Simulation summary

## hydroxyl-covered wurtzite-type ZnO(0001) bearing 5.6 bridge-bonded OH groups per square nanometer, surface Zn atom (bonded to 3 O, and to O of the adsorbate; 1.3 Å below the adsorbate-free surface's top heavy atom) beside the adsorbed product of the step O-H* + Sn(OMe)4 → O-Sn(OMe)3* + MeOH, coverage 0.92 per nm²
r2SCAN ΔSCF on r2SCAN+rVV10 geometries results
remark: its lab check passed, but had no case like this; the slab has an unscreened polarization field; the product may have lower forms
final-state contribution to the Zn 2p3/2 core-level shift relative to the substrate peak: 0.18 eV